Computed values

the reaction Mo(PhEt)2* → Mo(PhEt)* + PhEt* on Mo(110) precovered with 9.1 NH per nm² (1.75 nm² cell, PhEt: ethylbenzene) was studied in RPBE//rev-vdW-DF2 (remark: the program warned about an electronic state; the layer has a lower arrangement that the search missed; the path may rise further; only an estimate, as no saddle converged; the reactant is unbound in this method, so this means little), where its forward activation barrier from the adsorbed reactant equals 3.09 eV.
the Ru(0001)/β-Si3N4(0001) CSL heterointerface containing Ge (solute substitution for Ru at a distance of 3.1 Å from the interface plane, one solute per 1.58 nm², 25:3 surface-cell coincidence, 30° rotation, strain on Si3N4 2.6% and 2.6%) was studied in r2SCAN (remark: not checked against measurements; an idealized interface, with no sites tried inside the Si3N4), where its segregation energy from substitutional solution in bulk ruthenium (negative when the solute is bound) equals -0.07 eV.
Within r2SCAN+rVV10, the etch step (*O)3Si(NH2) + HF(g) + HF(g) → (*O)3SiF + HF(g) + NH3(g) (HF replacing NH2, with a second HF as the proton's relay) on α-SiO2 (cristobalite) (101) functionalized with 4.9 NH2 groups per nm² (simulation cell of 1.63 nm²) (remark: the surface is metastable, as it has a lower form) is found to have a shift in the out-of-plane dipole per cell relative to the pre-step surface (positive toward vacuum, after reaction and loss of any volatile product) of -0.38 e Å.
Within r2SCAN on HSE06 geometries, Si on Ga's site next to Ti on Ga's site in β-Ga2O3 (space group C2/m) (charge +1, spin 1/2, on the Ga site with 4 O at a mean 1.84 Å and the Ga site with 6 O at a mean 2.00 Å, about Cs symmetry, nucleus: O with 2 Ga at 1.85 Å and 1 Ti at 1.96 Å, 1.96 Å from the atom with the most spin) (remark: in a test radical the isotropic part was over 25% off the all-electron value) is found to have a ¹⁷O Fermi contact term of 5.50 MHz and a ¹⁷O dipolar hyperfine coupling T (A∥ = a_iso + 2T) of 0.56 MHz.
Within r2SCAN, Zn-doped BAs (F-43m, 6.25% of B sites substituted, 2.3×10²¹ cm⁻³) (regularly spaced neutral dopants, constrained to the pristine r2SCAN cell, no SO coupling) (remark: not checked against measurements) is found to have an unfolded spectral weight at the Fermi wave vector k_F of 64 %, a Zn character of the band at the Fermi surface of 9.4 % and a band weight on replaced host atom (undoped, at FS) of 2.8 %.
Within r2SCAN, antimony at the coincidence-lattice interface between the (110) face of Mo and the (0001) face of Ru (on the Mo site 1.2 Å from the interface, 1 solute atom per 1.05 nm², 15:16 surface cell match, 24.7° rotation, Ru strained by 3% and 0.9%) (remark: not checked against measurements; an idealized interface, with no sites tried inside the Ru) is found to have a segregation energy from substitutional solution in bulk molybdenum (negative when the solute is bound) of -0.45 eV.
Within r2SCAN, an O atom (bonded to 1 In and 2 Ga; 3.81 Å from the defect) at an O vacancy with one H 2.3 Å away (charge -1; as H on metal; the missing O was bonded to 3 In; the metals nearest to the vacant site are In at 1.5 Å, In at 1.9 Å, In at 2.3 Å, In at 3.1 Å and In at 3.5 Å) in amorphous In-Ga-Zn oxide (In:Ga:Zn = 10:1:1) (remark: such values missed their lab check; a learned potential made the glass; it may ionize in a larger cell; metals trap two of the electrons, and in HSE06 such forms are almost never as stable as charge +1) is found to have a C_Q (e²qQ/h) of ¹⁷O of 5.30 MHz and an EFG tensor asymmetry of 0.59.
Within DD-RSH-CAM, a strontium-for-molybdenum substitution in hexagonal molybdenum ditelluride (remark: this charge state isn't settled) is found to have a Sr–Te nearest-neighbour bond length for charge +1 of 2.99 angstrom, an off-center distance of the Sr dopant, charge state +1 of 0.05 angstrom, a Sr–Te nearest-neighbour bond length for charge 0 of 3.01 angstrom, an off-center distance of the Sr dopant, charge state 0 of 0.05 angstrom, a Sr–Te nearest-neighbour bond length for charge -1 of 3.02 angstrom and an off-center distance of the Sr dopant, charge state -1 of 0.05 angstrom.
Within r2SCAN+rVV10//rev-vdW-DF2, CNH2* dissociation into NH2* and C* on Pt(111) (remark: the same calculation in rev-vdW-DF2 missed its lab check) is found to have a forward activation barrier from the adsorbed reactant of 1.98 eV.
CH3OH* → CH3* + OH* on Rh(111) precovered with 11.9 O atoms/nm² (in-plane cell area 1.01 nm²) was studied in rev-vdW-DF2 (remark: not checked against measurements), where its energy change of the surface reaction, each species adsorbed on its own equals 1.00 eV.
Zr on La's site next to a vacancy of O in hexagonal La2O3 (space group P-3m1) (charge -2, spin 3/2, on the O site with 4 La at a mean 2.39 Å, about C3v symmetry, nucleus: Zr with 3 O at 2.06 Å, part of the defect, 3.42 Å from the atom with the most spin) was studied in HSE06, where its local spin population from Voronoi analysis equals 0.328 electrons, its local s-channel spin population (PAW-sphere projection) equals -0.005 electrons, its atomic p spin population ρ_p (PAW sphere) equals 0.005 electrons, its d-orbital spin population in the atom's PAW sphere equals 0.148 electrons and its f-orbital spin population in the atom's PAW sphere equals 0.001 electrons.
Within HSE06, N-on-O substitutional defect near the amorphous HfO2/amorphous InGaZn4O7 heterointerface (at a depth of 0.5 Å in amorphous InGaZn4O7 from interface 1) (remark: one site in one model; a metastable level; the glass itself may hold the carrier; the defect moves or rebonds away from this site; its depth differs with its charge; this method missed its lab check) is found to have a thermodynamic transition level ε(+5/+4) relative to the valence band maximum of amorphous InGaZn4O7 of 1.75 eV.